α-cristobalite SiO2(101) with 4.9 single silanols per nm², band of the symmetric Hf-O stretch of O bonded to two Hf (mixed with the skeletal bend at Hf bonded to three Cl and two O; one mode per cell) at the reacting site after the step Hf-O-H* + HfCl4 → Hf-O-HfCl3* + HCl (earlier: HfCl4 binds at O-H and loses Cl as HCl, then H2O replaces the grafted group's Cl with OH, releasing HCl (three times)), 1.6 nm² cell / PBEsol (remark: not checked against measurements; the product may have lower forms; less sure, as it couples to atoms that were held) / IR intensity per cell with the field normal to the surface 9.2 km/mol